[HSE03] YSc2Al (space group P4mm, #99), Pb on the Al site, 1 in 8: density of states within about 0.4 eV of the Fermi level = 1.012 states/eV per atom
[MS1] MgZr2Sn(1 0 0) surface (space group I4/mmm, #139), 6.5 Å film: density of states within about 0.2 eV of the Fermi level = 0.867 states/eV per atom
[DFT (PBEsol)] Zr3TiMo2N6 (space group C2/m, #12): volume = 11.0 Å³/atom
[DFT (PBEsol)] TaNb2Mo3 (space group P4/mmm, #123): bulk modulus = 238 GPa
[revTPSS] TiAlPt10P2 (space group I4/mmm, #139): density of states within about 0.4 eV of the Fermi level = 0.433 states/eV per atom
[r²SCAN+SOC] MgZrSb2 (space group P-3m1, #164): density of states within about 0.2 eV of the Fermi level = 0.299 states/eV per atom, mean Fermi velocity = 5.310 10⁵ m/s
[r2SCAN meta-GGA] PtSi4P4 (space group P1, #1), As on the P site (site 3 of 4), 6.25% As: lattice constant a = 5.114 Å, lattice constant b = 5.966 Å, lattice constant c = 6.158 Å, mean distance from the doped site to its 4 nearest neighbours = 2.422 Å, change in volume per atom = 0.883 %
[r²SCAN+D3(BJ)] TeS (space group C2, #5): mean distance from S to its 2 nearest neighbours = 2.460 Å, mean distance from Te to its 2 nearest neighbours = 2.460 Å